compound, symmetry, case, method, remark, work function [eV], observed
Sr₄Mg₃Al(1 1 0) slab, P4/mmm, 14.3 Å thick, r²SCAN, -, 2.80, -
Sc2HfIr2, P-3m1, "(11-20) surface, 4.5 Å film", optB88-vdW, -, 3.75, -
LaNi2BiSb, P4/nmm, "(100) surface, 9.1 Å film", r²SCAN, -, 3.97, -
PdAu, -, "(100) surface slab, ~9 Å thick ({0001} of the parent hexagonal lattice)", GGA-PBEsol, -, 5.41, -
CuZn₂Al(1 0 0) slab, Pmmn, 6.4 Å thick, r²SCAN+rVV10, -, 4.57, -
Ga₆Sn(1 0 1) slab, P4/nbm, 9.4 Å thick, GGA-PBEsol, -, 4.25, -
Pd₂Ni(1 1 0) slab, Immm, 10.8 Å thick, SOGGA, -, 5.12, -
palladium silicide(1 1 0) slab, Fm-3m, 12.0 Å thick, vdW-DF3-opt2, -, 5.06, Pd2Si (P-62m): work function = 5.1 eV
WSSe, -, "W-site Sb (next to 4 S and 2 Se) in a sheet, 25% Sb substitution", TASK, doubtful, 5.16, -
LaPdSb2, P4/nmm, "(100) surface, 9.0 Å film", optB88-vdW, -, 3.89, -
AuGa(10-10) slab, P6₃/mmc, 10.0 Å thick, HSEsol, -, 4.25, -
trinickel aluminide(1 0 0) slab, Pmmn, 8.1 Å thick, HSE06, -, 4.84, -
Ag₅Cu₂(11-20) slab, R-3m, 5.6 Å thick, AM05, -, 4.01, -
Mg₂ScZn(1 0 0) slab, I4/mmm, 6.8 Å thick, GGA-PBEsol, -, 3.72, -
BaAuGe(11-20) slab, P-6m2, 6.7 Å thick, r²SCAN, -, 3.07, -
Nb8Mn, I4/mmm, "(100) surface, 9.7 Å film", r²SCAN, -, 3.70, -